* gas-phase reaction Hf(CH3O)(MeCp)2(CH3) + SiH(NH2)3 → HfH(CH3O)(MeCp)(CH3) + Si(NH2)3(cyclo[C(CH3)CHCHCHCH]), second reactant: a molecular model of a hydride on nitride; surface modeled: silicon nitride: ωB97X-D3(BJ) new Hf–H bond length in the first product 1.87 Å, Mayer bond order of the new Hf-H bond in the first product 0.96, q_Hirshfeld(Hf) in product 1 0.61 e, new Si–C bond length in the second product 1.92 Å, Mayer bond order (MBO) of the newly formed Si–C bond in the second product 0.86, charge on the silicon centre in the second product by Hirshfeld partitioning 0.45 e
* the gas-phase ligand exchange HfH3Cl + BH3 → HfH4 + BH2Cl: ωB97X-D3(BJ) new Hf–H bond length in the first product 1.85 Å, Mayer bond order of the new Hf-H bond in the first product 0.96, q_Hirshfeld(Hf) in product 1 0.76 e